Computed values

When AlAs2CaGa in R3m, rhombohedral is calculated with r2SCAN+rVV10, from the elastic constants, the longitudinal elastic wave velocity of the polycrystalline aggregate is 5.45 km s⁻¹, the shear-wave speed in the polycrystal is 3.26 km s⁻¹ and the elastic Debye temperature is 375 K.

We ran PBEsol, from the elastic constants on Ba2Bi2Pb in Immm, orthorhombic and found that its longitudinal elastic wave velocity of the polycrystalline aggregate is 2.72 km s⁻¹, its shear-wave speed in the polycrystal is 1.50 km s⁻¹ and its elastic Debye temperature is 147 K.

When KLaSe2 in R-3m, rhombohedral is calculated with r2SCAN+rVV10, from the elastic constants, the longitudinal elastic wave velocity of the polycrystalline aggregate is 3.89 km s⁻¹, the shear-wave speed in the polycrystal is 2.27 km s⁻¹ and the elastic Debye temperature is 233 K.

When FePS in P2_1/c, monoclinic is calculated with r2SCAN, from the elastic constants, the longitudinal elastic wave velocity of the polycrystalline aggregate is 8.56 km s⁻¹, the shear-wave speed in the polycrystal is 5.45 km s⁻¹ and the elastic Debye temperature is 755 K.

We ran r2SCAN, from the elastic constants on AsRhS in Pmn2_1, orthorhombic and found that its longitudinal elastic wave velocity of the polycrystalline aggregate is 6.23 km s⁻¹, its shear-wave speed in the polycrystal is 3.57 km s⁻¹ and its elastic Debye temperature is 456 K.

When zincblende CuI is calculated with r2SCAN+rVV10, from the elastic constants, the longitudinal elastic wave velocity of the polycrystalline aggregate is 3.39 km s⁻¹, the shear-wave speed in the polycrystal is 1.62 km s⁻¹ and the elastic Debye temperature is 179 K. In the lab, it shows a longitudinal speed of sound of 2.797 km/s (zincblende, single crystal, 300 K, Hill average of single-crystal constants, ultrasonic pulse) and a Debye temperature of 181 K (zincblende).

We ran r2SCAN, from the elastic constants on Ru2SbSc in Fm-3m, cubic and found that its longitudinal elastic wave velocity of the polycrystalline aggregate is 6.06 km s⁻¹, its shear-wave speed in the polycrystal is 3.47 km s⁻¹ and its elastic Debye temperature is 455 K.

We ran r2SCAN+rVV10, from the elastic constants on Ca3Mg2Cu2As4 in P-3m1 and found that its longitudinal elastic wave velocity of the polycrystalline aggregate is 5.44 km s⁻¹, its shear-wave speed in the polycrystal is 3.29 km s⁻¹ and its elastic Debye temperature is 391 K.

We ran r2SCAN+rVV10, from the elastic constants on GaGeTe in R-3m, rhombohedral and found that its longitudinal elastic wave velocity of the polycrystalline aggregate is 3.35 km s⁻¹, its shear-wave speed in the polycrystal is 1.98 km s⁻¹ and its elastic Debye temperature is 202 K.

We ran r2SCAN+rVV10, from the elastic constants on zinc-blende CdSe in F-43m and found that its longitudinal elastic wave velocity of the polycrystalline aggregate is 3.62 km s⁻¹, its shear-wave speed in the polycrystal is 1.61 km s⁻¹ and its elastic Debye temperature is 175 K. In experiments on CdSe (P63mc), the longitudinal speed of sound is 3.86 km/s (300 K), the transverse speed of sound is 1.54 km/s (single crystal, 300 K, piezoelectrically active shear mode) and the Debye temperature is 180 K.

We ran r2SCAN, from the elastic constants on Ge2O6Pt in P4_2/mnm, tetragonal and found that its longitudinal elastic wave velocity of the polycrystalline aggregate is 7.18 km s⁻¹, its shear-wave speed in the polycrystal is 3.88 km s⁻¹ and its elastic Debye temperature is 586 K.

When CaNb2O4 in Pbcm, orthorhombic is calculated with r2SCAN, from the elastic constants, the longitudinal elastic wave velocity of the polycrystalline aggregate is 7.20 km s⁻¹, the shear-wave speed in the polycrystal is 4.01 km s⁻¹ and the elastic Debye temperature is 556 K.